DFT results

We ran OFR2 on tetragonal GaInCo$_{4}$Fe$_{2}$ (P4/mmm, No. 123) and found that its magnetic moment is 1.27 μB per atom.

We ran r2SCAN on W substituting for Hf in HfFe4Al (F-43m) (1 in 4) and found that its lattice constant a is 6.801 Å, its mean distance from the doped site to its 16 nearest neighbours is 2.821 Å and its change in volume per atom is -1.832 %.